Calculated properties

Crystal  Symmetry  Theory  Result
Ag₇Si  Fm3̄m, No. 225  GFN1-xTB (tight binding)  mean atomic volume 18.3 Å³/atom
CSi₃  R3̄m, No. 166  vdW-DF-C09  density of states within about 0.2 eV of the Fermi energy 0.198 states/eV per atom